Computed values

Q: What does r²SCAN+rVV10 give for a neutral Te atom on P's site in H-covered GaP(001)-2×2 (one H on each dimer, 1.18 nm² cell) (remark: this method missed its lab check)?
A: The segregation energy from the ninth to the third atomic layer (negative if favourable) is -0.39 eV, the segregation energy from the ninth to the fifth atomic layer (negative if favorable) is -0.08 eV and the segregation energy from the ninth to the seventh atomic layer (negative if favourable) is -0.09 eV.